Computed values

## CuCo3Mo3 (space group R3m), at 12 GPa
r2SCAN results
remark: doubtful
mean atomic volume: 12.6 A^3/atom

## PdCo3 (space group P63/mmc), spins ferromagnetic
r2SCAN results
density of states within about 0.2 eV of the Fermi energy: 0.537 states/eV per atom
spin polarization near E_F: -51.39 %
maximum atom-resolved spin moment: 1.979 Bohr magnetons

## Bi2SbS4 (space group Imma), +2% uniaxial strain along [100], other dimensions held
LDA results
density of states within about 0.4 eV of the Fermi energy: 0.349 states/eV per atom

## Sc2S3 (space group Fddd), +1.6% uniaxial strain along [001]
HSE06 results
theoretical electronic band gap: 1.97 eV
experiment: unstrained Sc2S3 (Fddd): band gap 2.8 eV

## PdPtFe4 (space group F-43m), spins parallel
AM05 results
density of states within about 0.2 eV of the Fermi energy: 0.809 states/eV per atom
maximum atom-resolved spin moment: 2.326 Bohr magnetons

## Pt6CoW (space group Fmmm), on the lattice of WCoNi6
r2SCAN results
density of states within about 0.2 eV of the Fermi energy: 0.734 states/eV per atom

## MnLa2MgO6 (space group R-3)
B3LYP results
maximum atom-resolved spin moment: 2.639 Bohr magnetons

## ReMo2WS8, atomically thin sheet, -2% uniaxial strain along a shortest lattice vector
r2SCAN results
work function φ: 4.15 eV